Computed values

AgCu2GaTe4 (I-42m), +2% biaxial strain in the (001) plane
functional: AM05
density of states within about 0.2 eV of the Fermi level: 0.604 states/eV per atom